We ran rev-vdW-DF2 on Al/Co-terminated CoAl(110) with one outermost Al atom replaced by Nb (remark: this method missed its lab check on pure metals) and found that its formation energy of substitutional Nb on the Al site (referenced to the elemental solids) is 0.64 eV and its seg. energy (ref. like site at depth 4.1 Å, negative favors this site) is -0.25 eV. We ran r2SCAN+rVV10 on rescaled rev-vdW-DF2 geometries on substitutional P at the Si site 5.0 Å below the Si/Ti-terminated TiSi(210) surface (axis convention b < c < a) (remark: the same calculation in rev-vdW-DF2 missed its lab check on pure metals) and found that its E$_{form}$(P_Si) with respect to PH$_{3}$(g) − 3/2 H$_{2}$(g) and solid Si is -0.70 eV.